1. Sr₂Ir₅Si₄ [Fmmm, No. 69]: r²SCAN ħω_p 4.07 eV, square root of the mean-square Fermi velocity 5.30 ×10⁵ m/s, ρλ 18.2 ×10⁻¹⁶ Ω m², minimum plasma frequency 2.08 eV, maximum Drude plasma frequency 6.00 eV, ρλ along the most favorable axis 9.86 ×10⁻¹⁶ Ω m²
2. PmPo [Fm3̄m, No. 225]: r2SCAN+rVV10 ħω_p 5.42 eV, square root of the mean-square Fermi velocity 7.65 ×10⁵ m/s, ρλ 13.3 ×10⁻¹⁶ Ω m²
3. ScHfRh₂ [P4/mmm, No. 123]: r²SCAN ħω_p 5.91 eV, square root of the mean-square Fermi velocity 5.94 ×10⁵ m/s, ρλ 9.01 ×10⁻¹⁶ Ω m², minimum plasma frequency 4.53 eV, maximum Drude plasma frequency 6.50 eV, ρλ along the most favorable axis 7.66 ×10⁻¹⁶ Ω m²
4. Sr2Ni5Ga4 [Fmmm]: r²SCAN ħω_p 3.05 eV, square root of the mean-square Fermi velocity 3.31 ×10⁵ m/s, ρλ 19.6 ×10⁻¹⁶ Ω m², minimum plasma frequency 2.11 eV, maximum Drude plasma frequency 4.07 eV, ρλ along the most favorable axis 11.9 ×10⁻¹⁶ Ω m²
5. CaMgAg [P6̄2m, No. 189]: r²SCAN ħω_p 4.69 eV, square root of the mean-square Fermi velocity 6.45 ×10⁵ m/s, ρλ 15.3 ×10⁻¹⁶ Ω m², minimum plasma frequency 4.51 eV, maximum Drude plasma frequency 5.05 eV, ρλ along the most favorable axis 13.6 ×10⁻¹⁶ Ω m²
6. NbS [Pnma, No. 62]: r²SCAN ħω_p 3.91 eV, square root of the mean-square Fermi velocity 3.79 ×10⁵ m/s, ρλ 13.5 ×10⁻¹⁶ Ω m², minimum plasma frequency 3.16 eV, maximum Drude plasma frequency 5.07 eV, ρλ along the most favorable axis 8.74 ×10⁻¹⁶ Ω m²
7. MnCo₄Zn [C2/m, No. 12]: r²SCAN ħω_p 5.57 eV, square root of the mean-square Fermi velocity 4.73 ×10⁵ m/s, ρλ 10.6 ×10⁻¹⁶ Ω m², minimum plasma frequency 5.43 eV, maximum Drude plasma frequency 5.76 eV, ρλ along the most favorable axis 9.93 ×10⁻¹⁶ Ω m²
8. PtRhTe₆ [R3̄, No. 148]: r2SCAN+rVV10 ħω_p 3.81 eV, square root of the mean-square Fermi velocity 5.77 ×10⁵ m/s, ρλ 20.9 ×10⁻¹⁶ Ω m², minimum plasma frequency 3.16 eV, maximum Drude plasma frequency 4.86 eV, ρλ along the most favorable axis 13.7 ×10⁻¹⁶ Ω m²
9. BaSr4 [C2/m]: r²SCAN ħω_p 1.86 eV, square root of the mean-square Fermi velocity 3.68 ×10⁵ m/s, ρλ 56.6 ×10⁻¹⁶ Ω m², minimum plasma frequency 1.58 eV, maximum Drude plasma frequency 2.17 eV, ρλ along the most favorable axis 40.9 ×10⁻¹⁶ Ω m²
10. MgMnRu2C [P4/mmm]: r²SCAN ħω_p 3.10 eV, square root of the mean-square Fermi velocity 2.78 ×10⁵ m/s, ρλ 15.4 ×10⁻¹⁶ Ω m², minimum plasma frequency 2.94 eV, maximum Drude plasma frequency 3.41 eV, ρλ along the most favorable axis 13.6 ×10⁻¹⁶ Ω m²
11. Zr₅In₆ [Immm, No. 71]: r²SCAN ħω_p 2.65 eV, square root of the mean-square Fermi velocity 3.42 ×10⁵ m/s, ρλ 25.7 ×10⁻¹⁶ Ω m², minimum plasma frequency 1.90 eV, maximum Drude plasma frequency 3.28 eV, ρλ along the most favorable axis 16.5 ×10⁻¹⁶ Ω m²
12. NdMnGe [P4/nmm, No. 129]: r²SCAN ħω_p 0.25 eV, square root of the mean-square Fermi velocity 1.36 ×10⁵ m/s, minimum plasma frequency 0.24 eV, maximum Drude plasma frequency 0.26 eV